Calculated properties

[G0W0+BSE] B1 MgSe, (001) in-plane biaxial strain of -2%: refractive index at 589 nm including excitonic effects = 2.743 [experiment: unstrained MgSe (rock salt, Fm-3m): refractive index = 2.44 (at 589 nm)]
[HSE06+BSE] NaLiSrBr4 (space group Cm): refractive index at 589 nm including excitonic effects = 1.871
[G0W0+BSE] GaYMgO4 (space group Imma, #74): refractive index at 589 nm including excitonic effects = 1.914
[HSE06+BSE] YSBr (space group Pmmn, #59): refractive index at 589 nm including excitonic effects = 2.438